First-principles data

| compound | case | functional | remark | ΔRA relative to the clean boundary [fΩ m²] | RA product [fΩ m²] | mean reflection coefficient for electrons [%] | area-normalized Landauer conductance [×10¹⁵ S/m²] |
|---|---|---|---|---|---|---|---|
| Mg on the Ni site at the (011) twin boundary in MnP-type NiSi | solute coverage of 1.51 nm⁻² | r2SCAN + Landauer transport | this method missed its lab check on pure metals' clean boundaries; may not be converged | -0.090 | 1.75 | 49.6 | 0.2839 |